[r2SCAN+rVV10] Y-124 (Y-124), cobalt-on-copper substitution (site 1 of 2), doped with 25% cobalt (remark: doubtful): net spin magnetization integrated over the cell = 1.875 Bohr magnetons, maximum local spin moment = 1.594 Bohr magnetons
[rev-vdW-DF2] Bi4Sb2S2Te7, Cd substituting for Bi (site 2 of 4) in a sheet, 12.5% Cd (remark: doubtful): work function = 5.59 eV